Calculated properties

At the r²SCAN+rVV10 level, GaMe3 adsorbed on bare Si(100), with buckled dimers (p(2×2)) (coverage 0.85 per nm², intact) (remark: at best metastable, as a reacted form is lower in r2SCAN+rVV10) shows a shortest Ga(adsorbate)-Si(surface) bond length of 2.65 Å and a largest change in Ga-C bond length on adsorption of 0.038 Å.